DFT results

Crystal & Space group & Functional & Remark & avg. NN distance (Mn) [angstrom] \\
\hline
Ba4MnNi3As4N2 & P1 & r2SCAN & doubtful & 1.781 \\